Simulation summary

## Pt5SnSb (P4/mmm), at 12 GPa
rSCAN results
average DOS within approximately ±0.2 eV of the Fermi level: 0.377 states/eV per atom

## MgTlO6Br (P312)
WC results
average DOS within approximately ±0.2 eV of the Fermi level: 0.524 states/eV per atom

## Ga1 Ge1 Si1 Y1 (P4/mmm, #123)
WC results
average DOS within approximately ±0.2 eV of the Fermi level: 0.398 states/eV per atom

## Hf1 Se1 Te3 (Ama2, #40)
MS2 results
average DOS within approximately ±0.2 eV of the Fermi level: 0.180 states/eV per atom

## Y2Au4In3 (P-3m1), on the lattice of Y2Ni4In3
AM05 results
average DOS within approximately ±0.2 eV of the Fermi level: 0.306 states/eV per atom

## Al5 Cu2 (I4/mmm, #139), -2.25% (100) biaxial strain
r²SCAN results
average DOS within approximately ±0.2 eV of the Fermi level: 0.331 states/eV per atom
strain energy: 6.951 meV atom⁻¹
mean in-plane normal stress in the tension-positive convention: -2.878 GPa

## Hf1 Pt1 Sn1 Te6 (P3m1, #156), under 1.5 GPa
rev-vdW-DF2 results
average DOS within approximately ±0.2 eV of the Fermi level: 0.456 states/eV per atom

## PtNi3Si2 (P-6m2)
SCAN results
average DOS within approximately ±0.2 eV of the Fermi level: 0.536 states/eV per atom

## B2 Se1 Sn4 Te1 (P-6m2, #187)
GGA-PBEsol results
average DOS within approximately ±0.2 eV of the Fermi level: 0.327 states/eV per atom

## Cs1 F6 Tc1 (R-3m, #166), +3% (0001) biaxial strain
r²SCAN results
remark: doubtful: the average over energy may be far from the value at the Fermi level itself, and can even change the other way
average DOS within approximately ±0.2 eV of the Fermi level: 1.978 states/eV per atom

## TiNbN2 (P4/mmm), -1.6% biaxial strain in the (001) plane
vdW-DF-cx results
average DOS within approximately ±0.2 eV of the Fermi level: 0.463 states/eV per atom
average v_F: 7.647 10⁵ m/s
mean in-plane normal stress in the tension-positive convention: -12.57 GPa

## Ni1 Pt3 (P63/mmc, #194), under 8 GPa
GGA-PBEsol results
remark: doubtful
average DOS within approximately ±0.2 eV of the Fermi level: 1.712 states/eV per atom